First-principles data

According to PBEsol, HfSnO4 (No. 129) has an average electron effective mass of 0.23 mₑ.
At the PBEsol level, K2PdS2 (No. 36) shows an average electron effective mass of 0.74 mₑ.
According to PBEsol, B4SbAsP2 (No. 6) (+1.5% shear deformation between [010] and [001]) (remark: doubtful: the gap is so narrow that the bands may be inverted) has an average electron effective mass of 0.31 mₑ.
At the N12 level, RbKSe5 (Cm) shows an average electron effective mass of 0.54 mₑ.
At the r²SCAN+rVV10 level, C6Cl4Te6Ru2 (No. 12) (at a pressure of 2 GPa) (remark: doubtful) shows an average electron effective mass of 0.59 mₑ.
According to HISS, C4H12Br4FeP (No. 216) (at a pressure of 1.5 GPa) (remark: doubtful) has an average electron effective mass of 1.81 mₑ.
According to PBEsol, AlGaP2Te4Se4 (No. 1) has an average electron effective mass of 0.61 mₑ.
According to HSE06, palmierite-type strontium orthovanadate has an average electron effective mass of 1.86 mₑ.